Crystal, System, Functional, Remark, Mixing energy relative to isostructural ZrSnS4 and TiSnS4 sheets [meV/atom]
ZrTiSn2S8, two-dimensional (2D) nanosheet, HSE06, doubtful: it includes the strain energy of another functional's geometry, 3.871